[r2SCAN] Si at the Σ3 (112)[1-10] symmetric tilt grain boundary in fcc Ir, substituting for Ir, 5.52 solute atoms per nm²: shortest silicon-iridium distance = 2.45 Å, shortest Si–Si interatomic distance = 2.72 Å, Bader-analysis charge state of the silicon solute (negative = electrons gained) = 1.32 e, GB expansion along the plane normal, referenced to the clean GB = -0.16 Å